DFT results

LAK + Boltzmann transport with a constant relaxation time predicts that YRhSi (Pnma) (relaxed using the r2SCAN functional, b the shortest axis and c the longest) (remark: the same calculation in r2SCAN missed its lab check on Hall coefficients for a constant mean free path) has an ordinary weak-field Hall coefficient at 295 K (negative if electron-like) (field along a) of 1.67 ×10⁻¹⁰ m³/C, an ordinary weak-field Hall coefficient at 295 K (negative if electron-like) (field along b) of 2.14 ×10⁻¹⁰ m³/C, an ordinary weak-field Hall coefficient at 295 K (negative if electron-like) (field along c) of -3.37 ×10⁻¹⁰ m³/C and an ordinary weak-field Hall coefficient at 295 K (negative if electron-like) (averaged over directions) of 0.148 ×10⁻¹⁰ m³/C. PBEsol ΔSCF on r²SCAN+rVV10 geometries gives a surface Al atom (bonded to 6 Ni and 4 Al, and to N of the adsorbate; 0.1 Å above the adsorbate-free surface's top heavy atom) beside intact adsorbed NH2 on bare, unpassivated (110) NiAl (1.08 nm⁻² coverage) (remark: its lab check passed, but had no case like this) a core-level Al 2p3/2 binding-energy shift (relative to the substrate's own line) of 0.24 eV. HSE06 ΔSCF on r²SCAN+rVV10 geometries gives a C atom (in C10H14IrO4; bonded to H and 2 C; C-C 1.40 Å) of the adsorbed product of the step O-H* + Ir(acac)3 → O-Ir(acac)2* + Hacac on hydroxylated α-Al$_2$O$_3$(0001) slab carrying 15.3 bridging OH groups per square nanometer of surface (0.73 nm⁻² coverage) (remark: not checked against measurements; the product may have lower forms) a core-level C 1s binding-energy shift (relative to C bonded to H and 2 C in gaseous Ir(acac)3) of -0.58 eV. LAK + Boltzmann transport with a constant mean free path predicts that LiCu$_2$P$_2$ (I4/mmm) (r²SCAN geometry) (remark: not checked against measurements) has a transverse orbital magnetoresistance Δρ/ρ (averaged over three axes, with field times mean free path at 100 T nm) of 0.23 %, a transverse orbital magnetoresistance Δρ/ρ (averaged over three axes, with field times mean free path at 1000 T nm) of 9.2 %, a longitudinal orbital magnetoresistance Δρ/ρ (averaged over three axes, with field times mean free path at 100 T nm) of 0.14 % and a longitudinal orbital magnetoresistance Δρ/ρ (averaged over three axes, with field times mean free path at 1000 T nm) of 7.3 %. HISS gives O vacancy near the amorphous Al$_2$O$_3$/amorphous InGaZn$_4$O$_7$ interface (site with 1 Al, 1 In and 1 Zn neighbors in amorphous InGaZn$_4$O$_7$, 0.2 Å away from interface 2) (remark: one site in one model; a metastable level in HSE06; the glass itself may hold the carrier; a lower structure may be missing; the same calculation in HSE06 missed its lab check) a transition level above valence band of amorphous InGaZn4O7 (+2/+1) of 3.37 eV. harmonic transition-state theory on RPBE//rev-vdW-DF2 predicts that the reaction Ti(NH3)F3* → Ti(NH3)F2* + F* on N/Ti-terminated TiN(100) has a log10 of the forward rate constant in s⁻¹ (200 °C) of 2.2, a log10 of the forward rate constant in s⁻¹ (300 °C) of 3.9, a log10 of the forward rate constant in s⁻¹ (400 °C) of 5.2 and a log10 of the backward rate constant in s⁻¹ (300 °C, per site at unit coverages) of 7.3. r²SCAN gives O vacancy in amorphous Ga–Zn–O with a cation ratio Ga:Zn of 1:2 (simulation cell of 156 atoms, sample ID 1) (remark: a learned potential made the glass; not checked against measurements; the RPA puts such levels lower in energy) a transition level below conduction band (+2/0, between each charge's most stable site) of -0.08 eV. transition-state theory on ωB97M-V//r²SCAN+rVV10 gives the reaction [C5H7O2]* + HfCp(NMe2)3 → NMe2* + [C5H7O2]Hf(C5H5)(NMe2)2* (HfCp(NMe2)3 = (cyclopentadienyl)tris(dimethylamido)hafnium) at a full inhibitor layer of acetylacetone (enol) (bound by Hacac + OH* → C5H7O2* + H2O; 3.3 per nm²) on amorphous HfO$_2$ surface with an OH density of 6.7 nm⁻² (1.19 nm² surface unit cell, gas-phase pressure of 10 Pa) (remark: not checked against measurements; a higher saddle may lie on the way; from a constrained structure, not a true saddle; one patch of a glass that a learned potential made; the product can fall back, so it assumes a further step that takes 1 s; with estimated vibrations) a log10 of the net rate per site in s⁻¹, ignoring competing reactions (150 °C) of -23.6, a log10 of the net rate per site in s⁻¹, ignoring competing reactions (250 °C) of -23.0 and a log10 of the net rate per site in s⁻¹, ignoring competing reactions (350 °C) of -22.5. HSE gives Sn on Zr's site in monoclinic ZrO2 (P21/c) (charge +1, spin 1/2, about C1 symmetry, nucleus: O with 3 Zr at 2.05 to 2.22 Å, 2.65 Å from the atom with the most spin) an isotropic ¹⁷O hyperfine coupling a of -14.1 MHz, an axial ¹⁷O hyperfine coupling b (A∥ = a + 2b) of -14.1 MHz, a quadrupole coupling eQVzz/h of ¹⁷O of -1.85 MHz, a field-gradient asymmetry η of 0.70, a net spin on the atom (in its Voronoi cell) of 0.082 electrons and a net s spin on the atom (in its PAW sphere) of 0.002 electrons. RPBE + a Boltzmann size-effect model predicts that L10 CuAu (P4/mmm) ((101) surface orientation, [010] transport direction, no grain boundaries, purely diffuse surface scattering) (remark: not checked against measurements; its bulk resistivity comes from a calculation that missed its lab check; the lattice has imaginary phonons at 295 K in one or more functionals) has a square-wire resistivity at 295 K (5 nm wide) of 17.0 μΩ cm, a square-wire resistivity at 295 K (10 nm wide) of 10.7 μΩ cm and a square-wire resistivity at 295 K (20 nm wide) of 7.17 μΩ cm. r²SCAN + harmonic transition-state theory predicts that H$_{i}$ diffusion in Nb (Im-3m) (tunneling neglected) (remark: this method missed its lab check on activation energies; rough, as the barrier is comparable to kT) has a log10 of the diffusivity in m²/s (100 °C) of -8.6, a log10 of the diffusivity in m²/s (400 °C) of -7.7, a log10 of the diffusivity in m²/s (800 °C) of -7.3, an activation energy of diffusion (Arrhenius slope at 400 °C) of 0.14 eV and a log10 of the diffusion prefactor D0 in m²/s (400 °C) of -6.7. LDA predicts that TiO$_2$ in the rutile structure with Ge occupying 1 of the Ti sites in 8 formula units ((110) thin film strained to match RuO$_2$ in plane, Cm phase, a ≤ b in the ideal rutile setting, single-domain state at 0 K, clamped (constant strain)) (remark: the same calculation in r2SCAN+rVV10 missed its lab check; a very soft mode makes the permittivity uncertain normal to the film; for one orientation of the dopants; the cell is polar, so this may be a frozen ferroelectric's response; undoped rutile TiO2 comes out much too soft) has a lowest principal static permittivity of 190, a middle principal static permittivity of 226 and a highest principal static permittivity of 382. harmonic transition-state theory on r²SCAN+rVV10//rev-vdW-DF2 gives the loss of one H atom from adsorbed CH$_3$ to the Rh(211) surface, leaving CH$_2$* and H* (remark: the same calculation in rev-vdW-DF2 missed its lab check on barriers; the slab's lower magnetic state isn't used) a log10 of the forward rate constant in s⁻¹ (200 °C) of 9.5, a log10 of the forward rate constant in s⁻¹ (300 °C) of 10.1, a log10 of the forward rate constant in s⁻¹ (400 °C) of 10.6 and a log10 of the backward rate constant in s⁻¹ (300 °C, per site at unit coverages) of 8.4. RPBE//rev-vdW-DF2 gives the reaction Ru(EtCp)2* + O* → Ru(cyclo[C(CH2CH2)CHCHCHCH])(EtCp)* + OH* on Ru(10-11) (remark: this method puts whole depositions too far uphill) a reaction energy (each species adsorbed separately) of -0.91 eV. RPBE//rev-vdW-DF2 predicts that CH$_3$CHNCH$_3$_ad → CH$_3$CNCH$_3$_ad + H_ad on RhSi(011) (MnP-type, Si-terminated, axes b < a < c) has an activation barrier from the adsorbed reactant of 0.91 eV and an energy of the transition state relative to the gas-phase reactant of 0.28 eV. scalar-relativistic PBE0 gives the cobalt–germanium neutral-atom pair in isolation (ΔE = E$_{pair}$ − ΣE_atom, lowest electronic state identified) (remark: not checked against measurements) an interaction energy (2 Å apart) of -1.837 eV. r²SCAN+rVV10 gives the band of the symmetric stretch of H bonded to two Ga (mixed with the antisymmetric stretch of H bonded to two Ga; one mode per cell) at the reacting site after the step H2(g) → H* + H* (at an adatom and the nearest rest atom (bare Ga and bare Ga)) on clean GaN(0001)-2×2 with Ga adatoms (1.0 nm² cell) (remark: the product may have lower forms) a harmonic wavenumber of 1057 cm-1 and a harmonic wavenumber with D in place of H of 748 cm-1. rev-vdW-DF2 gives potassium adatom on free-standing single-layer 1T-PtS$_2$ (remark: not checked against measurements) a formation energy when neutral (from bcc K) of -1.31 eV. B3LYP-D4/C-PCM with no outer waters predicts that [Fe(C$_3$H$_4$N$_2$)(OH)(H$_2$O)$_4$]⁺ dissolved in water (octahedral, quintet, ligand bound by 1 ring N, protonated at ring N; ligand, in any protonation state: imidazole) has a highest harmonic wavenumber of 3837 cm-1. r²SCAN+rVV10 gives HNEtMe adsorbed on bare Ir(111) (coverage 0.98 per nm², intact) a shortest bond from adsorbate N to surface Ir of 2.19 Å, a largest change in C-N bond length on adsorption of 0.039 Å and a largest change in C-H bond length on adsorption of -0.014 Å. HSE06 on r²SCAN geometries gives a Zn atom (bonded to 5 O; 3.73 Å from the defect) at interstitial H (charge -1; as H on metal; nearest metals Zn at 1.5 Å, In at 2.2 Å, Zn at 2.5 Å, In at 2.6 Å and Zn at 2.8 Å) in amorphous In-Zn oxide (In:Zn = 1:2) (remark: such values missed their lab check; a learned potential made the glass; usually not the lowest form at this charge; includes a lasting rearrangement of the glass) a quadrupole coupling C_Q of ⁶⁷Zn of 14.8 MHz. HSE06-D3(BJ)//r²SCAN+rVV10 predicts that the ligand transfer F* + HI → I* + HF, which hands I to a top Ga atom (originally bonded to 3 F and 2 O) on fluorinated β-Ga$_2$O$_3$(010), θ(F) = 11.6 nm⁻² (simulation cell with a 1.37 nm² cross-section parallel to the surface) (remark: r2SCAN+rVV10 missed its lab check on barriers; a higher saddle may lie on the way; the saddle covers only a later part of the step; the saddle covers only part of the step; the saddle may be that of another motion; the surface is metastable, as it has a lower form) has a reverse barrier (from the adsorbed products) of 0.48 eV. rev-vdW-DF2//r²SCAN+rVV10 predicts that a neutral O atom on N's site in clean (10-10) face of InN (cell cross-section 1.61 nm² parallel to the surface) (remark: r2SCAN+rVV10 missed its lab check) has a segregation energy from the sixth atomic layer to the top atomic layer (negative if favourable) of -0.69 eV, a segregation energy from the sixth atomic layer to the second atomic layer (negative if favourable) of 0.11 eV, a segregation energy from the sixth atomic layer to the third atomic layer (negative if favourable) of -0.25 eV and a segregation energy from the sixth atomic layer to the fourth atomic layer (negative if favourable) of 0.00 eV. transition-state theory on CCSD(T)//PBE0-D3(BJ) predicts that the gas-phase reaction GaF3 + H2O → GaF2(OH) + HF (remark: not checked against measurements; the saddle lies below the separated products; the reactants first form a complex; the barrier from the reactants' complex may be much higher) has a log10 of the rate per molecule in s⁻¹ under 100 Pa of the co-reactant (200 °C) of 6.1, a log10 of the rate per molecule in s⁻¹ under 100 Pa of the co-reactant (300 °C) of 5.9 and a log10 of the rate per molecule in s⁻¹ under 100 Pa of the co-reactant (400 °C) of 5.5. ωB97M-V/SMD//B3LYP-D4 predicts that Si-Si scission by OH⁻(aq) (Si model cluster: SiH$_2$(OH)-SiH$_2$F) (3 additional explicit H₂O, etchant at 1 mol L⁻¹, associative reaction path) (remark: this method missed its lab check) has an electronic energy of the product complex relative to the separated reactants of -172.7 kJ/mol. r²SCAN gives W3NiB3 (Cmcm) (axes a < b < c) a lattice constant a of 3.190 Å, a lattice constant b of 8.400 Å and a lattice constant c of 10.729 Å. LC-ωPBE-D3(BJ)/SMD//B3LYP-D4 gives the aqueous reaction H3PO4 + GaCl2(AsH2)(H2O) → P(O)(OH)2(OGaCl2(H2O)) + AsH3 (undissociated molecules at 1 mol/L in pure water, no explicit solvent) (remark: checked against only a few measurements) a Gibbs energy of reaction at 25 °C of -30.9 kJ/mol. r²SCAN+rVV10 gives AlEt3 adsorbed on Ge(100)-(2×1), with one Cl on each dimer atom (coverage 0.78 per nm², intact) (remark: not checked against measurements; counts from the monomer, though the vapour can be largely dimers; at best metastable, as a reacted form is lower in r2SCAN+rVV10) an adsorption energy (negative if bound) of -0.57 eV. r²SCAN predicts that polar orthorhombic ZrO$_2$ with Ge substituting for 6.25% of the cations ((111) film, equibiaxial strain +1%, one SQS realization, cell contents Zr$_{30}$Ge$_2$O$_{64}$) (remark: not checked against measurements) has a lattice constant a of 5.350 Å, a lattice constant b of 5.062 Å and a lattice constant c of 5.088 Å. B2GP-PLYP-D3(BJ)//ωB97X-D3(BJ) gives the gas-phase dissociative ionization e⁻ + HfCl(NMe2)3 → HfCl(NMe2)2⁺ + NMe2 + 2 e⁻ (remark: not checked against measurements) a thermochemical threshold energy at 0 K of 10.21 eV. HSE predicts that substitutional F at the O site in low-density amorphous InGaZnO$_4$ (ρ = 5.53 g/cm³) (O site, original bond lengths Ga–O 1.86 Å, Zn–O 1.94 Å, In–O 2.32 and 2.40 Å, E$_F$ at the CBM, referenced to ½F$_2$ and ½O$_2$) (remark: a learned potential made the glass; not checked against measurements; one site in one model) has a formation energy (charge +1) of -0.74 eV and a formation energy (charge -1) of 0.29 eV. rev-vdW-DF2 gives the reaction Mo(NH2)(HF)F* → Mo(NH2)F* + HF* on Mo/N-terminated β-Mo2N(001) a Mo-F distance in the transition state (breaking bond) of 3.29 Å, a magnitude of the transition state's imaginary frequency (rigid slab) of 38 cm-1, a net Bader charge on the adsorbate in the transition state of -0.60 e and a zero-point correction to the forward barrier of -0.01 eV.